We ran HSE on Ga on Si's site next to S on O's site in α-quartz SiO2 (P3221) (in its lowest form at each charge) (remark: the supercell may bias an open shell's anisotropy; depends on the cell's size; not checked against measurements) and found that its (+1/0) charge transition level above the VBM at -1.5% hydrostatic volume change is 2.036 eV, its (+1/0) charge transition level above the VBM at +1.5% hydrostatic volume change is 1.787 eV, its (+1/0) charge transition level above the VBM at -2% biaxial strain in the (001) plane is 2.103 eV, its (+1/0) charge transition level above the VBM at +2% biaxial strain in the (001) plane is 1.629 eV, its (+1/0) charge transition level above the VBM at -1% strain under uniaxial stress along [100], most favorable defect orientation is 1.972 eV and its (+1/0) charge transition level above the VBM at +1% strain under uniaxial stress along [100], most favorable defect orientation is 1.877 eV.
When the band of the N-H stretch of NH bonded to two Si (one mode per cell) at the reacting site after the step N-H* + HfBr4 → N-HfBr3* + HBr on β-Si3N4(0001) with 6.0 NH2/nm² and 6.0 NH/nm² (cell area 1.5 nm²) is calculated with GGA-PBEsol (remark: the product may have lower forms), the mean bond length ⟨r⟩ of the stretching bonds is 1.025 Å.